compound; space group; functional; result
BaCrSbO6; P312; r2SCAN+U; "electron mass (in the ab plane) 20 m_e; electron mass (along c) 13 m_e"
F6HgK2; P-3m1; DFT-r2SCAN; hole mass (in the ab plane) 3.4 m_e
Co2FeSc2; Immm; DFT-r2SCAN; volume 15.5 Å³ per atom
Mo2Nb3; I4/mmm; DFT-r2SCAN; "width of hyperbolic range 0.00 eV; mean interband ε2 from 800 to 2500 nm 35"